When rhombohedral GaP [R$\bar{3}$m] is calculated with MS2, the calculated maximum gap around the Fermi energy is 1.156 eV and the calculated E$_{LUMO}$ − E$_{HOMO}$ is 1.156 eV. Experiment gives GaP (F-43m) a band gap of 2.24 eV (300 K).
We ran r²SCAN on rhombohedral RbIrTe$_2$ [R$\bar{3}$m] and found that its calculated maximum gap around the Fermi energy is 1.089 eV and its calculated E$_{LUMO}$ − E$_{HOMO}$ is 1.089 eV.
We ran r²SCAN on CsLaSTe [R3m] and found that its calculated maximum gap around the Fermi energy is 1.990 eV and its calculated E$_{LUMO}$ − E$_{HOMO}$ is 1.990 eV.
We ran HSE06 on a neutral S vacancy in a sheet of In2S2Se (35-atom cell) and found that its calculated maximum gap around the Fermi energy is 1.393 eV and its calculated E$_{LUMO}$ − E$_{HOMO}$ is 0.000 eV.
When a neutral V$_{Zn}$ center in triclinic ZnGa$_2$S$_2$Te$_2$ [P1] (35-atom host supercell) is calculated with PBEsol0 (remark: doubtful), the calculated maximum gap around the Fermi energy is 1.753 eV.
We ran r²SCAN on P substituting for O (site 4 of 6) in AlNbO4 [P2] (1 in 24) and found that its calculated maximum gap around the Fermi energy is 1.353 eV and its calculated E$_{LUMO}$ − E$_{HOMO}$ is 1.353 eV.
We ran HSE12 on rhombohedral Te$_4$O$_9$ [R$\bar{3}$] and found that its calculated maximum gap around the Fermi energy is 3.905 eV and its calculated E$_{LUMO}$ − E$_{HOMO}$ is 3.905 eV.
We ran PBEsol0 on a neutral I vacancy (site 1 of 4) in Rb2FeI4 [P21] (28-atom cell) (remark: doubtful) and found that its calculated maximum gap around the Fermi energy is 1.220 eV.
When a Sb$_{Te}$ center in monoclinic CsAuCdTe$_2$ [C2/m] (1 of 12 replaced) is calculated with HSE06, the calculated maximum gap around the Fermi energy is 1.833 eV and the calculated E$_{LUMO}$ − E$_{HOMO}$ is 0.000 eV.
We ran N12-SX on a Ru$_{Fe}$ center in tetragonal FeGa$_3$ [P4$_2$/mnm] (1 of 8 replaced) and found that its calculated maximum gap around the Fermi energy is 0.875 eV and its calculated E$_{LUMO}$ − E$_{HOMO}$ is 0.875 eV.
We ran HSE06 on trigonal ScIn$_5$N$_6$ [P3m1] and found that its calculated maximum gap around the Fermi energy is 1.210 eV and its calculated E$_{LUMO}$ − E$_{HOMO}$ is 1.210 eV.
When a neutral Br vacancy (site 6 of 6) in CsLi2YBr6 [P1] (30-atom cell) is calculated with BEEF-vdW, the calculated maximum gap around the Fermi energy is 3.461 eV and the calculated E$_{LUMO}$ − E$_{HOMO}$ is 0.561 eV.
We ran HSE06 on a sheet of Bi2Se2Te and found that its calculated maximum gap around the Fermi energy is 1.387 eV and its calculated E$_{LUMO}$ − E$_{HOMO}$ is 1.387 eV.
When trigonal ScInW$_2$O$_8$ [P$\bar{3}$m1] is calculated with r²SCAN, the calculated maximum gap around the Fermi energy is 3.572 eV and the calculated E$_{LUMO}$ − E$_{HOMO}$ is 3.572 eV.
We ran HSE06 on Rb2ScAgF6 [I4/mmm] and found that its calculated maximum gap around the Fermi energy is 5.159 eV and its calculated E$_{LUMO}$ − E$_{HOMO}$ is 5.159 eV.
When a Nb$_{Si}$ center in trigonal Mg$_2$SiO$_4$ [P$\bar{3}$m1] (1 of 6 replaced) is calculated with AM05 (remark: doubtful: the run may have ended in a false, metastable or unconverged electronic or spin state), the calculated maximum gap around the Fermi energy is 4.230 eV and the calculated E$_{LUMO}$ − E$_{HOMO}$ is 0.000 eV. In the lab, undoped Mg2SiO4 (forsterite, Pnma) shows an optical gap of 7.5 eV (single crystal, onset of absorption, possibly excitonic, band gap may be higher, optical transmission).